First-principles data

formula  symmetry  method  highest spin moment of any atom [Bohr magnetons]
MgLa$_2$VO$_6$  R$\bar{3}$  DFT (r2SCAN)  0.950
GdMn$_4$Fe$_2$Sn$_6$  Cmm2  PBE+U  7.050